Simulation summary

Na2TiCrS4 [P2/m] / optB88-vdW / spin polarisation near the Fermi level: 77.57 % / largest spin moment on one atom: 3.067 μB
Sc3Co [P63/mmc], in the unit cell of Sc3Sn / MVS / spin polarisation near the Fermi level: 34.02 % / largest spin moment on one atom: 2.057 μB
Rb2PdCuF6 [Fm-3m], in the unit cell of Rb2PdAgF6 / r2SCAN+rVV10 / spin polarisation near the Fermi level: 99.99 % / largest spin moment on one atom: 1.349 μB
Mo2Co3Ag [P-6m2], in the unit cell of Mo2Co3Ni / PBEsol (remark: doubtful: the cells may be in different spin or electronic states, so their differences needn't come from the stated change) / spin polarisation near the Fermi level: -4.44 % / largest spin moment on one atom: 0.419 μB
TiV2CN2 [P3m1] / BEEF-vdW / spin polarisation near the Fermi level: 5.77 % / largest spin moment on one atom: 0.469 μB
Tl2VF6 [Fm-3m], uniaxial [111] strain of +0.8% / optB88-vdW / spin polarisation near the Fermi level: 100 % / largest spin moment on one atom: 0.954 μB
Hf2MnRu [Fm-3m], in the unit cell of Ta2MnRu / PBEsol (remark: doubtful) / spin polarisation near the Fermi level: -23.10 %
Ca2HfVN4 [P2/m], in the unit cell of Ca2HfTaN4 / BEEF-vdW / spin polarisation near the Fermi level: 86.97 % / largest spin moment on one atom: 0.964 μB
Ni7Ag [Fm-3m], in the unit cell of Pd7Ag / PBEsol / spin polarisation near the Fermi level: -83.58 % / largest spin moment on one atom: 0.770 μB
TaCoCu4 [F-43m], in the unit cell of TaIrCu4 / r2SCAN / spin polarisation near the Fermi level: 0.51 % / largest spin moment on one atom: 1.675 μB
LiBa2TiO6 [Fm-3m] / r2SCAN / spin polarisation near the Fermi level: -100 %
MnGa2In6 [P-62m] / HSE12 (remark: doubtful) / spin polarisation near the Fermi level: -17.81 %